Computed values

[TASK] an O vacancy with added H and OH near the interface of SiO2 on the polar faces of 4H-SiC, 0.9 Å into the amorphous SiO2 from interface 1, the Si face, (0001), of 4H-SiC against SiO2 (remark: one site in one model; one charge is only metastable; a lower structure may be missing; the same calculation in HSE06 missed its lab check): E_t − E_v (0/-1), 4H-SiC = 3.40 eV, E_t − E_v (0/-2), 4H-SiC = 3.27 eV, E_t − E_v (-1/-2), 4H-SiC = 3.14 eV
[HSE] hexagonal GaN, Hg incorporated on the Ga sublattice (Hg_Ga), charge +1, spin 1, about Cs symmetry, nucleus: Ga with 4 N at 1.93 to 1.95 Å, 3.91 Å from the atom with the most spin, mean of 2 alike: C_Q(⁶⁹Ga) = -7.87 MHz, quadrupolar asymmetry parameter η_Q = 0.61, integrated spin magnetization in the atom's Voronoi volume = 0.002 electrons, s-orbital spin population in the atom's PAW sphere = -0.002 electrons, d-orbital spin population in the atom's PAW sphere = 0.005 electrons
[r2SCAN on HSE06 geometries] indium gallium zinc oxide InGaZnO₄ in P2/m, N-N pair (N_O–N_O), Ga and Zn ordered in rows, charge +1, spin 1/2, on the O site with 2 Ga and 2 Zn at a mean 1.99 Å and the O site with 2 Ga and 2 Zn at a mean 1.99 Å, about C2h symmetry, nucleus: Ga with 3 O at 1.80 to 1.87 Å and 1 N at 1.85 Å, 1.85 Å from the atom with the most spin, mean of 2 alike: C_Q(⁶⁹Ga) = -21.8 MHz, integrated spin magnetization in the atom's Voronoi volume = 0.003 electrons
[optB88-vdW on rev-vdW-DF2 geometries] clean Ni(111) single-crystal surface, ordered monolayer of the carboxylic acid C3H6O2 (R-COOH → RCOO* + ½ H2, R = ethyl), 3.85 molecules per nm², 1 per cell (remark: not checked against measurements; uncertain by about 0.2 μB): m_spin(coated FM slab) − m_spin(uncoated FM slab) = 0.1 μB per molecule
[HSE] a Si vacancy near the interface of SiO2 on relaxed Si0.25Ge0.75(001), 1.0 Å into the Si0.25Ge0.75 from interface 1, at a site bonded to 1 Ge + 1 O + 2 Si (remark: one site in one model; includes a wider rearrangement of the stack; not converged with the cell's size; this method missed its lab check): (-1/-2) charge transition level above the VBM of Si₀.₂₅Ge₀.₇₅ = 0.63 eV, E_CBM(Si₀.₂₅Ge₀.₇₅) − ε(-1/-2) = 0.21 eV, -1/-2 CTL referenced to the VBM of amorphous SiO₂ = 4.98 eV, trap level (-1/-2) below E_C of a-SiO₂ = 2.49 eV
[HISS] vacant Ge site near the boundary between SiO₂ and a Ge(001) substrate, 4.9 Å into the Ge from interface 1, at a site bonded to 4 Ge (remark: one site in one model; one charge is only metastable; a nearby site is lower; a lower state of another sort isn't counted; not converged with the cell's size; the same calculation in HSE06 missed its lab check): energy of the -3/-4 charge transition level above the valence-band maximum of germanium = 1.26 eV
[HSE06 (relaxed in HSE06)] hydrogen interstitial (H_i) in amorphous In-Hf oxide with In:Hf = 5:1, Fermi level at the conduction band minimum, against ½H2 (remark: a learned potential made the glass; not checked against measurements): standard deviation of the site-dependent formation energy for the charge state q = +1 = 0.18 eV, σ(E_form) over sites (q = -1, hydride only at q = -1) = 0.31 eV
[r²SCAN] restructured a-Si₃N₄ with NH₂ and NH, one impact of a neutral 25 eV He atom, incident along the normal, aimed at a point 0.1 Å from the highest Si atom, on a line that passes 0.60 Å from H 0.7 Å above the top and 0.66 Å from N at the top, slab at 0 K, at the moment of the greatest force on the projectile (remark: not checked against measurements; one trajectory, not a mean; a learned potential made the glass): potential energy U, with U = 0 for the slab at rest and the projectile infinitely far away = 10.70 eV